Simulation summary

the reactant complex of the gas-phase oxidative addition RuCl2(CO)2 + CH3CH2I → Ru(C2H5)Cl2I(CO)2, singlet
functional: PW6B95-D3(BJ)//ωB97X-D3(BJ)
remark: not checked against measurements
ΔH_298 with respect to the isolated reactants: -95.8 kJ/mol

adsorbate-free Ru(0001), band of the C-C stretch of CH bonded to two C and Ru (mixed with the skeletal bend at Ru bonded to two C and 9 Ru; bend of CH bonded to two C and Ru; the 3rd highest in wavenumber of 4 such; one mode per cell) at the reacting site after the step C5H5* → C5H4* + H* (earlier: Cp is adsorbed alone), 1.0 nm² cell
functional: r2SCAN+rVV10
remark: not checked against measurements; the product may have lower forms
absolute IR intensity A per cell (E-field perpendicular to the surface): 0.6 km/mol

wurtzite AlN (space group P63mc), Re on Al's site, net spin 1 μB at charge -1 and 0 μB at charge -2, in a metastable form at charge -1
functional: HISS + one-dimensional multiphonon theory with HSE06 coupling
remark: a lower electronic state was found; such values missed their lab check badly, and real capture can be far faster
direct MPE electron capture cross section at 300 K (initial charge -1): 5.1e-17 cm²

initially clean Mo(110) with 21.5 F atoms added per nm², recoil ejection of F from the surface, kick along the outward normal to the F atom, which has 1 F-Mo bond to the surface and is outermost, 0.84 nm² cell at 0 K
functional: PBEsol on r2SCAN geometries
remark: the same calculation in r2SCAN missed its lab check on differences between elements' cohesive energies
vertical dissociation energy for removing a neutral fluorine atom at fixed geometry: 5.92 eV

gas-phase dissociative ionization e⁻ + Ge(OH)(OtBu) → Ge(OH)⁺ + OtBu + 2 e⁻
functional: CCSD(T)//ωB97X-D3(BJ)
remark: not checked against measurements
thermochemical threshold Eth(0 K): 11.02 eV

thermal ALD of Ir on Ir(211) from Ir(hfac)(CO)2, then O3, doses: 10 Pa for 2 s then 100 Pa for 10 s, with 5 s purges, hfac: hexafluoroacetylacetonate
functional: a mean-field microkinetic model on optB88-vdW//rev-vdW-DF2 (worse than guessing on published processes)
remark: this model missed its lab check; every site acts as a step edge in the model; the precursor already loosens a ligand as it lands; the model has no sink for the precursor's carbon, so any that stays limits growth; no sign that the precursor is stable; crowding rests on a rough rule; saturation is unsure, as dense layers rebuild the surface; near this end, the outcome rests on a by-product's vapour pressure, which is very unsure
maximum deposition temperature within the ALD window, scanned from 50 to 400 °C: 400 °C

interstitial Bi in amorphous Ru72B28, relaxed from the largest voids, mean over sites
functional: RPBE on r2SCAN geometries
remark: not checked against measurements; a learned potential made the glass; some hops end in hardly any well
saddle-point solution energy of the lowest-barrier hop vs. bulk Bi: 4.75 eV

amorphous indium zinc oxide with an atomic In:Zn ratio of 2:1, In atom (bonded to 6 O at 2.06 to 2.53 Å), defect-free, quenched sample 7
functional: r2SCAN meta-GGA
remark: such values missed their lab check, which had only other elements; a learned potential made the glass
¹¹⁵In C_Q: -269 MHz
EFG asymmetry parameter η: 0.73

monoclinic zirconium dioxide, (Ge_Zr–Cl_O) defect complex, charge 0, spin 1/2, on the O site with 3 Zr at a mean 2.09 Å, about C1 symmetry, nucleus: O with 1 Ge at 1.82 Å and 2 Zr at 2.06 to 2.17 Å, 1.82 Å from the atom with the most spin
functional: r2SCAN on HSE06 geometries
remark: this charge is never the stable one
¹⁷O nuclear quadrupole coupling e²Qq/h: -3.89 MHz
spin density integrated over the atom's Voronoi cell: 0.048 electrons

OH-terminated amorphous SiO2 (4.1 OH nm⁻²), band of the symmetric Si-O stretch of O bonded to Mo and Si (mixed with the Si-O stretch of O bonded to Mo and Si; Mo-O stretch of O bonded to Mo and Si; one mode per cell) at the reacting site after the step O-H* + (O)2MoCl3* → (O)3MoCl2* + HCl (earlier: MoCl5 binds at O-H and loses Cl as HCl, then the grafted group loses Cl as HCl to another O-H), 1.5 nm² cell
functional: rev-vdW-DF2
remark: not checked against measurements; one small patch, and a learned potential made the glass; the product may have lower forms
absolute IR intensity A per cell (E-field perpendicular to the surface): 270 km/mol

amorphous oxide with a metal composition of In:Ga:Zn = 1:1:2, Ga atom (neighbours O at 1.91, 1.92, 1.95 and 1.96 Å; H at 1.66 Å; nearest metal Ga at 3.17 Å; 1.66 Å from the defect) at interstitial H (charge -1; as H on metal; nearest metals Ga at 1.7 Å, In at 1.9 Å, Zn at 2.8 Å, Zn at 2.9 Å and Zn at 3.2 Å)
functional: HSE06 ΔSCF on r2SCAN geometries
remark: not checked against measurements; a learned potential made the glass; usually not the lowest form at this charge; without the cell's charged background, about 0.2 eV higher per unit of positive charge
Ga 2p XPS binding energy shift vs. the mean over Ga atoms in the defect-free film: -0.05 eV

cubic yttria, (O_i–Ge_Y) defect complex, in its lowest form at each charge
functional: HSE06 hybrid DFT
remark: not checked against measurements
relaxation volume for q = +2, EF at the VBM: -2.5 Å3
relaxation volume for q = +2, EF at the CBM: 6.7 Å3

a free-standing (101) film of 10 cation layers cut from polar orthorhombic (Pca21) HfO2, polar axis c, bare
functional: r2SCAN+rVV10
remark: not checked against measurements; it may have no barrier to the lower form; only metastable
magnitude of the in-plane cation off-centering relative to the anions at the slab center: 0.163 angstrom

β-Si3N4(0001) with 6.0 NH2 and 6.0 NH per nm², etch step (*N)2Si(OH)2 + H2O(g) + H2O(g) → (*N)Si(OH)3 + *NH + H2O(g) (H2O breaking the Si-N back bond, with a second H2O as the proton's relay; once the site has reacted with 1 H2O; the site also has a dative bond to *NH2), 1.50 nm² cell
functional: rev-vdW-DF2//r2SCAN+rVV10
remark: not checked against measurements; other bonds change too
net energy change from separated reactants to separated products at the best site located: -1.49 eV

rutile titanium dioxide, Os_Ti, charge +2, spin 1, about C2h symmetry
functional: DD-PBE0 on HSE06 geometries
spin population summed over all O atoms: 0.63 electrons
spin population summed over all Os atoms: 1.26 electrons
spin population summed over all Ti atoms: 0.11 electrons

RuAl (space group Pm-3m), randomly placed Ge atoms on Al sites, 6.1 per 100 lattice sites, or 12% of the Al sites
functional: LDA on PBEsol geometries
density of states at the Fermi level: 0.74 states/(eV atom)

CCHCHCHCCHCHC/Pt(111)
functional: rev-vdW-DF2
closest C(ads)–Pt(surf) contact: 1.95 angstrom
largest C-C bond length inside the adsorbate: 1.48 angstrom

cubic indium(III) oxide, (V_O–V_In) defect complex, on the In site with 6 O neighbours at a mean 2.19 Å, net spin 1 μB at charge 0 and 0 μB at charge -1
functional: HISS
remark: one charge is never the lowest (negative U); such barriers missed their lab check, and real ones can be far lower
classical activation energy for electron capture at charge 0, from the CC diagram: 0.01 eV
electron capture barrier from Marcus theory (initial charge state 0): 0.02 eV

La-segregated Cu(111)/Ru(0001) coincidence interface, one solute atom per 0.72 nm², matched at 13:12 surface cells, rotated by 16.1°, Ru strained by -2.7% and -2.7%
functional: r2SCAN meta-GGA
remark: not checked against measurements; an idealized interface, with no sites tried inside the Ru; the conductor would break within itself first
surface segregation energy of the solute at the Ru fracture surface relative to a substitutional site in bulk Cu (negative = favorable): -4.34 eV

4H-silicon carbide (space group No. 186), (H_i–Ge_Si) defect complex, on the quasi-cubic site of Si, net spin 0 μB at charge +1 and 1 μB at charge 0, in a metastable form at charge +1
functional: DD-r2SCAN
remark: one charge is never the lowest (negative U); one vibration describes it poorly; such values missed their lab check
mean number of phonons emitted (Huang–Rhys factor) on relaxing in charge state +1 from the charge 0 geometry: 19
1D effective phonon energy ħΩ, charge +1, +1/0 CCD: 142 meV
1D effective phonon energy ħΩ, charge 0, +1/0 CCD: 71 meV

aqueous cleavage of the Si-O bond of Si(OH)3-OH by water (helped by ethylenediamine), 3 further explicit waters, etchant at 1 mol/L, associative path
functional: ωB97M-V/SMD//B3LYP-D4
remark: this method missed its lab check
Eel(reactant complex) − Eel(separated reactants): -66.6 kJ/mol
electronic energy of the first saddle point (Si–O bond making with H transfer) relative to the separated-reactant asymptote: -12.7 kJ/mol
electronic energy ΔE of the addition intermediate referenced to the free reactants: -45.9 kJ/mol
electronic energy of TS2 (Si–O bond cleavage and 2 H transfers) relative to separated reactants: -11.1 kJ/mol
electronic energy of the exit-channel complex relative to the separated-reactant asymptote: -62.6 kJ/mol

InGaZnO4 (space group P2/m), N on O's site next to Zn on Ga's site, with its cations ordered, on the O site with 2 Ga + 2 Zn neighbours at a mean 1.99 Å, net spin 2 μB at charge 0 and 1 μB at charge -1, in a metastable form at charge -1
functional: HISS
remark: one charge is never the lowest (negative U); the pair isn't bound at some charges; such barriers missed their lab check, and real ones can be far lower
classical activation energy for electron capture at charge 0, from the CC diagram: 0.28 eV
electron capture barrier from Marcus theory (initial charge state 0): 0.39 eV
ΔEb for hole capture, q = -1 (classical, from potential energy curves along the configuration coordinate): 0.25 eV
Marcus barrier for hole capture in charge state -1: 0.13 eV

one O atom on free-standing monolayer h-BN with a single B vacancy whose 3 rim atoms are replaced by O
functional: HSE06-D3(BJ) on r2SCAN+rVV10 geometries
remark: barely checked against measurements
binding energy at the most stable site (relative to the free atom, positive if bound): 1.55 eV
energy relative to ½ O2, at its deepest site: 1.13 eV
energy of the deepest site relative to adsorption on the pristine sheet: -0.15 eV

amorphous indium zinc oxide with an atomic In:Zn ratio of 5:1, O atom (bonded to 2 In and 2 Zn; 3.17 Å from the defect) at an O vacancy (charge +2; the missing O was bonded to 2 In and 1 Zn; nearest metals Zn at 2.3 Å, In at 2.3 Å, In at 2.5 Å, Zn at 3.0 Å and Zn at 3.1 Å)
functional: r2SCAN meta-GGA
remark: such values missed their lab check; a learned potential made the glass; the sign means little, as η is near 1
¹⁷O QCC (C_Q): -1.03 MHz
EFG asymmetry parameter η: 0.99